P42/mnm ZnF2(110) on Pa-3 MgSe2(110), fit 4
functional: r2SCAN+rVV10
ideal work of separation (W<sub>sep</sub>): 1.29 J/m²
closest atomic contact across the interface: 1.91 Å
interfacial dipole energy: 1.10 eV

trigonal La<sub>2</sub>O<sub>3</sub>(0001)/rhombohedral TlErS<sub>2</sub>(0001) interface
functional: r2SCAN+rVV10
ideal work of separation (W<sub>sep</sub>): 0.274 J/m²
closest atomic contact across the interface: 3.31 Å
interfacial dipole energy: -0.0994 eV

Fm-3m KCl(110) on F-43m BeSe(110)
functional: r2SCAN+rVV10 with HSE06 band edges
valence band offset (film relative to the substrate): -2.73 eV
conduction band offset (film relative to the substrate): 0.526 eV

Ir2Si on Si(111)
functional: DFT-r2SCAN
interfacial energy γ: 0.0502 J/m²

Zr<sub>3</sub>P (space group Pnma)
functional: DFT-r2SCAN
net magnetization: 0.00 μB/atom

tetragonal Zr<sub>3</sub>GeO<sub>8</sub>(001)/orthorhombic Sr<sub>2</sub>Ge(100) interface
functional: r2SCAN+rVV10
ideal work of separation (W<sub>sep</sub>): 1.90 J/m²
closest atomic contact across the interface: 2.27 Å
interfacial dipole energy: 2.97 eV

orthorhombic SrHfO<sub>3</sub>(001)/tetragonal AlInP<sub>2</sub>(100) [zincblende (110)] interface
functional: r2SCAN+rVV10
ideal work of separation (W<sub>sep</sub>): 1.90 J/m²
closest atomic contact across the interface: 1.78 Å
interfacial dipole energy: -1.78 eV

γ′-Cu<sub>3</sub>Al(100)/tetragonal MgF<sub>2</sub>(100) interface
functional: r2SCAN+rVV10
closest atomic contact across the interface: 1.92 Å
interfacial dipole energy: 0.138 eV